First-principles data

At the r²SCAN level, Ir3Co in I4/mmm (uniaxial strain ∥ [001]: +2%, transverse dimensions constant) shows a net magnetic moment of 0.7 μB per atom.
At the r2SCAN+D3(BJ) level, HfTiBr6 in P-31m (+4.5% biaxial strain in the (11-20) plane) (remark: doubtful: the cells may be in different spin or electronic states, so their differences needn't come from the stated change) shows a net magnetic moment of 0.2 μB per atom.